a-SiO₂ (4.1 OH/nm²), reaction O-H* + HfCp(NMe2)3 → O-Hf(C5H5)(NMe2)2* + HNMe2 (HfCp(NMe2)3 = (cyclopentadienyl)tris(dimethylamido)hafnium) at a full inhibitor layer of trimethoxy(propyl)silane (bound by Si(nPr)(OMe)3 + H* → SiC5H13O2* + CH4O; 2.8 per nm²), less one molecule per cell,, 1.45 nm² of surface per supercell
functional: r2SCAN+rVV10
remark: not checked against measurements; from a constrained structure, not a true saddle; one patch of a glass that a learned potential made; the slab has a lower form; the top may be a constrained point on the way into the layer
ETS − E(separated reactants): 0.04 eV
increase in TS energy caused by the inhibitor, relative to the uninhibited surface, each at its best site: 1.63 eV